First-principles data

* cubic Cs₃Bi (space group Fm-3m): DFT-PBEsol lattice constant a 9.193 Å, density 5.196 g/cm³, mean distance to the nearest neighbour 3.981 Å; vs observed: a = 9.31 Å (BiF3 type), density 4.92 g/cm³ (β)
* hexagonal AlBNP (space group P-6m2), +1.5% (0001) biaxial strain, out-of-plane dimension fixed: PBE+D3(BJ) mean distance to the nearest neighbour 1.852 Å, shortest distance from N to its first shell of neighbours 1.852 Å, longest distance from N to its first shell of neighbours 1.852 Å
* trigonal W₂Mo₂Se₇Te (space group P3m1): GFN1-xTB (tight binding) hole mass (harmonic mean over directions) 0.759 m_e, shear modulus (Hill average) 36.78 GPa, Young's modulus (Hill average) 89.80 GPa, elastic constant C11 159.8 GPa, elastic constant C12 17.02 GPa
* orthorhombic TaWO₄ (space group Cmmm), at a pressure of 5 GPa: DFT-PBEsol lattice constant a 6.966 Å, lattice constant b 7.000 Å, lattice constant c 2.743 Å, density 10.65 g/cm³, mean distance to the nearest neighbour 1.981 Å
* orthorhombic Pb₂BiNbO₆ (space group Amm2): RPBE (remark: doubtful: it relaxed to a cell whose proportions differ from the given one's by over 8%) volume 19.5 Å³/atom
* Y3InN4 (space group Pm-3m): r²SCAN0 calculated band gap 1.27 eV
* hexagonal close-packed Ru, -3% isotropic strain within the (10-10) plane: PET-OMAD-S (machine-learned potential) (remark: without LO-TO splitting) top optical phonon 310 cm-1
* CuAu-ordered GaAlAs₂ (space group P-4m2): PET-OMAD-S (machine-learned potential) volume 22.8 Å³/atom
* monoclinic HfNb₃ (space group P2/m): DFT-PBEsol (remark: doubtful) mean Fermi velocity 3.549 10⁵ m/s
* HfPtS2Se2 (space group P2/m): PBE+D3(BJ) volume 20.7 Å³/atom
* rhombohedral B₆As (space group R-3m): DFT-r2SCAN volume 9.2 Å³/atom
* Sn₂Se₃S, two-dimensional (2D) nanosheet: PW91 (remark: doubtful: it includes the strain energy of another functional's geometry) energy of formation -0.34 eV/atom